At the r2SCAN+rVV10 level, Cs2Rb3TlCl6 [C2/m] shows an average Bader volume per Cs atom of 38.7 Å3, an average Bader volume per Rb atom of 29.0 Å3, an average Bader volume per Tl atom of 35.0 Å3 and an average Bader volume per Cl atom of 38.6 Å3.
At the r2SCAN+rVV10 level, RbBiBeS3 [P21/m] shows an average Bader volume per Rb atom of 27.1 Å3, an average Bader volume per Bi atom of 22.3 Å3, an average Bader volume per Be atom of 2.2 Å3 and an average Bader volume per S atom of 32.5 Å3.
According to r2SCAN+rVV10, Sr2CaIn2Bi4 [C2/m, No. 12] has an average Bader volume per Sr atom of 22.0 Å3, an average Bader volume per Ca atom of 15.3 Å3, an average Bader volume per In atom of 27.4 Å3 and an average Bader volume per Bi atom of 45.4 Å3.
At the DFT-r2SCAN level, NiSi3P4 [I-42m, No. 121] shows an average Bader volume per Ni atom of 13.6 Å3, an average Bader volume per Si atom of 9.3 Å3 and an average Bader volume per P atom of 24.3 Å3.